compound	space group	system	method	remark	result
WBr₃ on tetragonal WSi₂(112) with Si termination	-	-	rev-vdW-DF2	-	shortest bond from adsorbate W to surface Si 2.47 Å; shortest bond from adsorbate W to surface W 3.17 Å; shortest bond from adsorbate Br to surface Si 2.37 Å; longest W-Br bond length within the adsorbate 2.83 Å
gas-phase reaction e + (LiCl)2 → e + LiCl⁺ + LiCl⁻	-	-	ωB97M-V//ωB97X-D3(BJ)	not checked against measurements	thermochemical threshold energy at 0 K 11.38 eV
transformation of H₂O plus Si(OH)(OSiH₃)₂(NHSiH₃) into SiH₃(OH) plus Si(OH)₂(OSiH₃)(NHSiH₃) under aqueous conditions	-	pure water as a continuum only, non-dissociated solutes at 1 mol/L	ωB97M-V/C-PCM//B3LYP-D4	checked against only a few measurements	Gibbs energy of reaction at 25 °C 4.1 kJ/mol
clean (111) surface of aluminum	-	O atom (bonded to 3 Al of the surface; one of 3 alike) of reacted O3 (split into 3 × O (on Al)), 0.91 nm⁻² coverage	r2SCAN ΔSCF on r2SCAN+rVV10 geometries	its lab check passed, but had no case like this; other products may be lower	core-level O 1s binding energy (from the Fermi level, calibrated to one measured line) 531.13 eV
amorphous multicomponent oxide with In, Ga and Zn cations in a mole ratio of 3:1:1	-	O atom (bonded to 3 In and 1 Ga; 3.34 Å from the defect) at interstitial H (charge +1; as a hydroxyl; nearest metals In at 2.4 Å, In at 2.8 Å, Zn at 2.8 Å, In at 2.8 Å and In at 2.9 Å)	HSE06 on r2SCAN geometries	such values missed their lab check; a learned potential made the glass	quadrupole coupling C_Q of ¹⁷O -2.20 MHz
CaTiO₃ (perovskite, 8 f.u. cell, 3 Hf in place of Ti)	-	single quasirandom supercell with P1 symmetry at zero stress, pseudocubic axes a, b, c from shortest to longest	DFT (PBEsol)	not checked against measurements; includes local shifts around the defects	mean polar displacement of Ti along a 0.062 Å; mean polar displacement of Ti along b 0.039 Å; mean polar displacement of Ti along c 0.020 Å
amorphous Si-O-C network in which 9% of the atoms are C and none are H (model stoichiometry Si₄₂C₁₀O₆₄)	-	reaction Si-O + HCl → Si-Cl + H-O of one molecule with one Si-O bond, at the transition state for one 1.7 Å bond selected for low TS energy, attacked Si coordinated to 3 O and 1 C, leaving O to 2 Si at 125° to that bond	r2SCAN+rVV10	the glass is a bond-switching model	Bader charge of the attacked Si 3.00 e; Bader charge of the leaving O -1.55 e; Bader charge of the molecule's Cl -0.64 e; Bader charge of the transferred H 0.62 e
amorphous In-Ga-Zn oxide (In:Ga:Zn = 1:3:2)	-	O atom (bonded to 1 In, 2 Ga and 1 Zn; 2.70 Å from the defect) at an O vacancy holding one H (charge +1; as H on metal; the missing O was bonded to 1 In and 2 Ga; nearest metals Ga at 1.9 Å, Ga at 1.9 Å, In at 2.7 Å, Zn at 3.4 Å and In at 3.5 Å)	HSE06 on r2SCAN geometries	such values missed their lab check; a learned potential made the glass	quadrupole coupling C_Q of ¹⁷O -3.70 MHz
gas-phase dissociative electron attachment e⁻ + VO(OiPr)2 → V(OiPr)2⁻ + O	-	-	PBE0-D3(BJ)//ωB97X-D3(BJ)	not checked against measurements	thermochemical threshold energy at 0 K 5.56 eV
HfZrO₄	#7	Cu_Hf center, polar orthorhombic phase, Hf and Zr in alternate (001) planes, charge +1, spin 2, about C1 symmetry, nucleus: O with 1 Cu at 2.04 Å, 1 Zr at 2.38 Å and 1 Hf at 2.39 Å, 2.04 Å from the atom with the most spin, mean of 2 alike	HSE06 hybrid DFT	this charge is never the stable one; a lower, rearranged state exists	net p spin on the atom (in its PAW sphere) 0.787 electrons
amorphous Si₃N₄, surface groups: 4.3 NH₂/nm² + 4.3 NH/nm²	-	reaction N-H* + HfCl4 → N-HfCl3* + HCl at a full inhibitor layer of 1,2-ethanedithiol (bound by ethanedithiol + NH2* → C2H5S2* + NH3; 3.4 per nm²), less one molecule per cell,, A = 1.16 nm² per cell	r2SCAN+rVV10	not checked against measurements; its edge-sharing tetrahedra may be unusually reactive; one patch of a glass that a learned potential made; other bonds change too; the reference layer relaxed to a lower form; the slab has a lower form	reaction energy (from the separated reactants to the adsorbed products) 0.13 eV; reaction energy (from the separated reactants to the separated products) 0.31 eV
amorphous In-Ga-Zn oxide (In:Ga:Zn = 4:2:3)	-	O atom (bonded to 1 In and 2 Ga; 3.49 Å from the defect) at an O vacancy holding two H (charge +2; as one H on metal and a hydroxyl; the missing O was bonded to 2 In and 2 Ga; nearest metals Ga at 1.8 Å, Ga at 2.2 Å, In at 2.4 Å, In at 2.5 Å and Zn at 3.5 Å)	r2SCAN meta-GGA	such values missed their lab check; a learned potential made the glass	quadrupole coupling C_Q of ¹⁷O 5.67 MHz; field-gradient asymmetry η 0.27
gaseous Ru(C4H6)(CO)	-	name: (butadiene)(carbonyl)ruthenium	binary-encounter-Bethe (BEB) theory on Hartree-Fock orbitals with an ωB97M-V threshold	not checked against measurements; Hartree-Fock's electronic state may differ from DFT's	peak total electron-impact ionization cross section 18.2 Å²; electron energy at the peak of the ionization cross section 77 eV
clean (110) surface of molybdenum	-	C atom (bonded to H and 2 C, and to Mo of the surface; C-C 1.43 to 1.45 Å, C-surface Mo 2.53 Å) of intact adsorbed pyridine, 0.89 nm⁻² coverage	r2SCAN ΔSCF on r2SCAN+rVV10 geometries	its lab check passed, but had no case like this	core-level C 1s binding energy (from the Fermi level, calibrated to one measured line) 284.55 eV
Si0.5Ge0.5(100)-(2×1), with one H on each dimer atom	-	etch step (*Ge)(*GeH)(*Si)SiH + HF(g) + H2O(g) → (*Ge)(*GeH)(*Si)SiF + H2(g) + H2O(g) (HF replacing H, with H2O as the proton's relay), at a site where one Si atom starts bonded to H at 1.49, Si at 2.36, Ge at 2.40, Ge at 2.45 Å, 1.22 nm² cell	r2SCAN+rVV10	one random arrangement of the alloy	Si-F distance at the transition state (a bond that the reaction forms) 1.76 Å; O-H distance at the transition state (a bond that the reaction forms) 0.99 Å; H-H distance at the transition state (a bond that the reaction forms) 1.12 Å; F-H distance at the transition state (a bond that the reaction breaks) 1.73 Å; O-H distance at the transition state (a bond that the reaction breaks) 1.14 Å; Si-H distance at the transition state (a bond that the reaction breaks) 1.62 Å
clean NiAl(110) surface with an adsorbed Rh_3 cluster	-	lowest-energy structure lying parallel to the surface	r2SCAN+rVV10	-	shortest Rh-Rh distance within the cluster 2.55 Å; shortest distance to a surface Al atom 2.31 Å; net Bader charge on the cluster -2.98 e; net Hirshfeld spin moment on the cluster 0.0 μB; adhesion energy against the free cluster frozen in this shape (positive if bound) 10.99 eV
an extra Ru atom in organosilicate glass (SiCOH) with CH2 as a quarter of its bridges	-	charge +1, Fermi level at mid-gap, mean over cells' lowest sites	r2SCAN+rVV10 on r2SCAN geometries	not checked against measurements; the glass is a bond-switching model	solution energy (against bulk Ru) 5.07 eV; solution energy (against a free Ru atom) -1.60 eV
InGaZnO₄ (amorphous, low density, 5.53 g/cm³)	-	O atom (neighbours Ga at 1.87 Å (which has 4 O), Zn at 1.88 Å (4 O), Ga at 2.07 Å (5 O), Zn at 2.20 Å (4 O)), pristine, quenched model 2	r2SCAN ΔSCF	not checked against measurements; a learned potential made the glass	core-level O 1s binding-energy shift (relative to its element's mean in the defect-free film) 0.49 eV
Sb-doped monoclinic ZrO₂ (P21/c) with Sb on 18.8% of cation sites and charge-compensating vacancies on 4.69% of O sites	-	zero stress, one Zr₂₆Sb₆O₆₁ special quasirandom structure (SQS)	r2SCAN+rVV10	not checked against measurements	Hill bulk modulus 166 GPa; Hill shear modulus 71 GPa
gas-phase dissociative ionization e⁻ + InH2(NMe2) → InH2 + NMe2⁺ + 2 e⁻	-	-	CCSD(T)//ωB97X-D3(BJ)	not checked against measurements; a ground state's spin is unsure; the ion is taken intact, though it has a lower isomer	thermochemical threshold energy at 0 K 11.75 eV
CuAl	#12	Al substituting for Cu and paired with an Cu self-interstitial, lowest-energy configuration found, unit cell with β = 125°	r2SCAN meta-GGA	-	relaxation volume (100-site supercell) 14.5 Å³
bare monoclinic HfO2(-111)	-	C atom (in C2H6N; bonded to 3 H and N; C-N 1.48 Å) of the adsorbed product of the step SiMe3(NMe2) → SiMe3* + NMe2*, coverage 0.76 per nm²	r2SCAN+rVV10	the product may have lower forms	shortest bond length C-H 1.09 Å; longest bond length C-H 1.12 Å; height above the adsorbate-free surface's top heavy atom 1.3 Å
gas-phase dissociative ionization e⁻ + Me2CO → CH3C(O)CH2 + H⁺ + 2 e⁻	-	parent molecule: acetone	PBE0-D3(BJ)//ωB97X-D3(BJ)	-	thermochemical threshold energy at 0 K 17.58 eV
the gas-phase reaction GaMe3(NCMe) → GaMe3 + MeCN	-	NCMe: acetonitrile	PBE0-D3(BJ)	this method missed its lab check	bond dissociation enthalpy at 298 K 40.3 kJ/mol; reaction entropy at 298 K and 1 bar 139 J/(mol K)